Li2VAlO4 (lithium vanadium aluminum oxide) (space group Pmmn, #59), (100) face, 8.1-Å-thick slab / PET-OMat-S (machine-learned potential) / E_surf: 0.58 J/m²
IrCo (space group R-3m), (11-20) surface, 4.0 Å film / DFT (PBE) (remark: not the ground state) / E_surf: 2.60 J/m²
FeSi-type RuSi (space group P213), (001) surface, 7.0 Å film / DFT (PBEsol) / E_surf: 2.44 J/m²
B2 NiMn (space group Pm-3m, #221), (110) face, 8.1-Å-thick slab / MACE-MPA-0 (machine-learned potential) / E_surf: 1.70 J/m²
NiAs-type FeTe, (10-10) face, 10.7-Å-thick slab / CHGNet 0.3.0 (machine-learned potential) / E_surf: 0.34 J/m²
Si3C2Ge (space group Imm2, #44), (100) face, 4.7-Å-thick slab / DFT (PBE) (remark: doubtful: it includes the strain energy of another functional's geometry) / E_surf: 1.64 J/m²
SnCd2Se2Te (space group P-3m1, #164), (11-20) face, 4.2-Å-thick slab / PBE+D3 (remark: doubtful: it includes the strain energy of another functional's geometry) / E_surf: 0.44 J/m²
NaBiO2 (sodium bismuth oxide) (space group C2/c, #15), (001) face, 9.6-Å-thick slab / SevenNet-l3i5 (machine-learned potential) / E_surf: 0.30 J/m²
Ag-Al compound AgAl5 (space group C2/m, #12), (100) face, 14.1-Å-thick slab / PET-MAD-S 1.6 (machine-learned potential) / E_surf: 1.03 J/m²
Al5PAs3Sb (space group Imm2, #44), (010) face, 8.2-Å-thick slab / DFT (r2SCAN) (remark: doubtful: it includes the strain energy of another functional's geometry) / E_surf: 0.80 J/m²
Cs2Se3 (cesium selenide) (space group Cmc21, #36), (100) face, 4.1-Å-thick slab / PW91 (remark: doubtful: it includes the strain energy of another functional's geometry) / E_surf: 0.18 J/m²
rock-salt SnSe (space group Fm-3m), (110) surface, 8.4 Å film / DFT (r2SCAN) / E_surf: 0.16 J/m²